First-principles data

Crystal  Space group  Case  Theory  Average volume per atom [A^3/atom]
BaLuPd2P2  P-3m1  -  revTPSS  19.8
MgK2ZnF6  Fm-3m  -  PBEsol+D3(BJ)  12.7
TiVW2N4  Amm2  -  PET-OMAD-S (machine-learned potential)  9.5
TiHfMoC3  Imm2  -  r2SCAN+SOC  10.9
Zr2InN MAX phase  -  -0.75% strain applied along the [0001] axis  PET-OMat-S (machine-learned potential)  17.6
ordered Mg0.5Zn0.5S  I41/amd  -  r2SCAN meta-GGA  16.9
PdZnIn4  P4/mmm  -  r2SCAN meta-GGA  22.3
KSbS2  P-3m1  -  BEEF-vdW  27.3
Mg4Pt3AuAl2  C2  -  optB88-vdW  18.2
Co2SbAsS2  P21  +3% strain applied along the [001] axis  rev-vdW-DF2  15.8
HOF  P212121  pressurized to 1 GPa  r2SCAN+D3(BJ)  8.7
Ca3PtO4  I4/mmm  -  MACE-MPA-0 (machine-learned potential)  14.4
ScTiRh  P-62m  -  DFT-LDA  17.0
Li2LaYTe4  P2/m  -  PET-MAD-S 1.6 (machine-learned potential)  30.0
MgZrO3  R-3  -  WC  11.7
NbVN2  Imm2  +1.2% strain applied along the [001] axis  r2SCAN meta-GGA  9.8